Formula; Space group; System; Theory; Remark; Result
non-crystalline In–Ga–Zn oxide with [In]:[Ga]:[Zn] = 1:1:2; -; "In atom (bonded to 6 O; 2.65 Å from the defect) at interstitial H (charge +1; as a hydroxyl; nearest metals Zn at 2.4 Å, In at 2.6 Å, In at 2.7 Å, Zn at 2.9 Å and Zn at 3.0 Å)"; LAK on r2SCAN geometries; "such values missed their lab check, which had only other elements; a learned potential made the glass"; ¹¹⁵In NQCC (C_Q) 207 MHz
non-crystalline In–Ga–Zn oxide with [In]:[Ga]:[Zn] = 2:3:1; -; "In atom (bonded to 5 O; 3.39 Å from the defect) at interstitial H (charge +1; as a hydroxyl; nearest metals Ga at 2.4 Å, Ga at 2.5 Å, In at 2.7 Å, Ga at 2.9 Å and Ga at 3.0 Å)"; r2SCAN; "such values missed their lab check, which had only other elements; a learned potential made the glass"; "¹¹⁵In NQCC (C_Q) -48 MHz; η (EFG) 0.55"
gallium nitride (GaN); -; nitrogen vacancy defect neighboring scandium substituting for gallium, charge -1, spin 1, about Cs symmetry, nucleus: Ga with 3 N at 1.99 to 2.01 Å, 2.89 Å from the atom with the most spin, mean of 2 alike; DD-PBE0 on HSE06 geometries; "the ground state is unsure; the isotropic part lacks core polarization"; "gallium-69 contact hyperfine constant 709 MHz; dipolar hyperfine coupling T(⁶⁹Ga) (A∥ = A_iso + 2T) 23.2 MHz"
amorphous Ga-Zn oxide (Ga:Zn = 1:5); -; "O atom (bonded to 4 Zn; 3.18 Å from the defect) at an O vacancy holding two H (charge +2; as one H on metal and a hydroxyl; the missing O was bonded to 2 Ga and 1 Zn; nearest metals Ga at 1.7 Å, Zn at 2.0 Å, Ga at 2.9 Å, Zn at 3.0 Å and Ga at 3.3 Å)"; r2SCAN; "such values missed their lab check; a learned potential made the glass"; "¹⁷O quadrupolar coupling constant C_Q 2.24 MHz; η (EFG) 0.37"
AlN(0001) with three F for every four top Al atoms; -; recoil ejection of F from the surface, momentum imparted along the outward normal to the topmost atom, F, held to the surface by 1 F-Al bond, 1.00 nm² surface cell at 0 K; r2SCAN; not checked against measurements; single-point removal energy of neutral F with no geometry optimization 7.02 eV
clean Si(001)-2×1, with its top layer of Ge; -; neutral Bi atom on Si's site, 2.36 nm² cell; rev-vdW-DF2//r2SCAN+rVV10; "r2SCAN+rVV10 missed its lab check; may include the trapping of the dopant's carrier; the reference's carrier lies at the surface, so it depends on that one's depth"; "segregation energy from layer 9 to layer 2, negative if favorable -0.92 eV; third-layer segregation energy between the dimer rows, referenced to the ninth layer, negative if favourable -0.45 eV; third-layer segregation energy under a dimer row, referenced to the ninth layer, negative if favourable -0.28 eV; segregation energy from layer 9 to layer 4 (between dimer rows), negative if favorable -0.39 eV; E(layer 4, under a dimer row) − E(layer 9) -0.22 eV; energy change on moving the atom from the ninth to the sixth layer -0.14 eV"
HZO (HfZrO4); Pc, #7; scandium substituting for hafnium neighboring carbon substituting for oxygen, polar orthorhombic, layer-by-layer Hf/Zr ordering on (001), defect charge +1, O site (nearest neighbors: 2 Hf at 2.04–2.13 Å, 1 Zr at 2.17 Å); r2SCAN; "such values missed their lab check; the ground state's spin is unsure"; initial-state ΔBE(O 1s) vs. defect-free crystal (single atom at r = 6.0 Å from defect center) 0.30 eV
Mo(110) (clean); -; "band of the in-plane vibration of H bonded to three Mo (the higher in wavenumber of 2 such; one mode per cell) at the reacting site after the step AlHMe2 → AlMe2* + H*, simulation cell of 1.1 nm²"; r2SCAN+rVV10; "not checked against measurements; the product may have lower forms"; infrared intensity I⊥ (per cell, field perpendicular to the surface plane) 0.1 km/mol
gas-phase dissociative ionization e⁻ + Mo(CO)5(py) → Mo(CO)4(py)⁺ + CO + 2 e⁻; -; py: pyridine; r2SCAN-D4//ωB97X-D3(BJ); not checked against measurements; thermochemical threshold at 0 K 8.94 eV
non-crystalline In–Ga–Zn oxide with [In]:[Ga]:[Zn] = 2:1:3; -; "O atom (bonded to 4 In; 4.00 Å from the defect) at an O vacancy (charge 0; the missing O was bonded to 3 In and 1 Zn; nearest metals In at 1.9 Å, Zn at 2.3 Å, In at 2.4 Å, In at 2.5 Å and Zn at 2.8 Å)"; r2SCAN; "such values missed their lab check; a learned potential made the glass; it may ionize in a larger cell"; "¹⁷O quadrupolar coupling constant C_Q -2.01 MHz; η (EFG) 0.59"
amorphous InGaZnO4; -; "Ga atom (bonded to 4 O; 3.79 Å from the defect) at an O vacancy with one H 3.5 Å away (charge -1; as H on metal; the missing O was bonded to 3 In and 1 Zn; the metals nearest to the vacant site are Zn at 1.5 Å, Zn at 1.7 Å, Zn at 1.8 Å, Zn at 2.4 Å and Zn at 3.2 Å)"; r2SCAN; "not checked against measurements; a learned potential made the glass; metals trap two of the electrons, and in HSE06 such forms are almost never as stable as charge +1; includes a lasting rearrangement of the glass; without the cell's charged background, about 0.2 eV higher per unit of positive charge; with the core hole its sign may differ"; "Ga 1s XPS binding energy shift (initial-state approximation) referenced to the mean of all Ga sites in the defect-free film 0.09 eV; defect-induced initial-state shift in the Ga 1s binding energy of the same atom 0.00 eV"
polar Pca2₁ phase of ZrO2 with 3.12 cat.% Ba and 6.25 cat.% Nb; -; zero stress, one Zr29Nb2BaO64 SQS supercell, best unconstrained minimum-energy path found for switching 32 f.u.; r2SCAN; not checked against measurements; polarization reversal barrier 24.6 meV per formula unit
diamond cubic Si; Fd-3m; Zn on Si's site next to interstitial Cr, charge 0, spin 2, about Cs symmetry, nucleus: Si with 4 Si at 2.33 to 2.36 Å, 4.88 Å from the atom with the most spin; PBEsol on HSE06 geometries; the isotropic part lacks core polarization; "²⁹Si Fermi contact term -10.9 MHz; ²⁹Si anisotropic hyperfine parameter b (with A∥ = a + 2b) -0.99 MHz"
4H polytype SiC(11-20), adsorbed F coverage 18.6 nm⁻² on the initially clean surface; -; reaction HF(g) → F(surface) + 1/2 H2(g), cell area 1.07 nm²; r2SCAN+rVV10; "this method missed its lab check on metals; a rebuilt layer, which a real surface needn't reach"; mean reaction energy between zero coverage and this coverage -1.44 eV
one Au adatom on strained W(110) (εxx = εyy = +1.5%); -; -; r2SCAN+rVV10; not checked against measurements; lowest hopping diffusion barrier 0.262 eV
α-Al2O3(0001) with no adsorbates; -; "reaction Si2Cl6 → SiCl3* + SiCl3* (dissociative adsorption; SiCl3 = trichlorosilyl), surface supercell of 1.37 nm²"; RPBE//r2SCAN+rVV10; not checked against measurements; "binding energy before reaction (negative if bound) 0.32 eV; reaction energy relative to the separated reactants -1.18 eV"